Simulation summary

compound; space group; method; result
TiNiRuGa; F-43m; r2SCAN; "unscreened intraband plasma energy 3.58 eV; lowest plasmon energy ħω_pl 16.07 eV; solar energy absorption of an opaque layer 48 %; luminous transmittance T_lum for a 10 nm thin film 20 %; interband ε2 averaged over 800–2500 nm 21"
intermetallic Fe3Co5; P4/mmm, no. 123; r2SCAN; "average QTAIM charge of Fe 0.26 e; average QTAIM charge of Co -0.16 e"
CuSbSe; Pnma; r2SCAN; "ε2^inter(3 eV) 14; ε2^inter(5 eV) 10"
sodium aluminum oxide (Na5AlO4); Pbca, no. 61; r2SCAN; "principal EFG component Vzz at the Al site -0.50 ×10²¹ V/m²; EFG asymmetry parameter η at the Al site 0.96; Al quadrupolar coupling constant CQ (absolute value) 1.79 MHz; highest nuclear quadrupole resonance frequency of aluminum 0.476 MHz"
intermetallic Ru4PdAl5; P4/mmm, no. 123; r2SCAN; "λ_dip (reflectance) 540 nm; reflectance at the dip 34 %"
titanium silver silicide (Ti4AgSi4); C2/m, no. 12; r2SCAN; "C_abs/V of a small sphere in water (400–700 nm) 15 μm²/μm³; C_abs/V of a small sphere in water (700–1350 nm) 5.3 μm²/μm³"
rubidium barium antimonide (RbBaSb); P63/mmc, no. 194; r2SCAN+rVV10 shifted to the HSE06 gap; "calculated absorption onset energy minus bandgap 0.43 eV; photon energy hν at the 10 per micron onset of direct absorption 1.92 eV; α_dir(589 nm) 13 per μm; η_max of an ideal 0.5 μm thick solar cell (direct transitions only) 19.0 %"
FeTi(PO4)2; P1, no. 1; r2SCAN+U; "shear modulus of elasticity 43.7 GPa; tensile modulus 118 GPa; Poisson's ratio 0.35; density 3.32 g cm⁻³; B 131 GPa; elastic anisotropy index Aᵁ 0.75"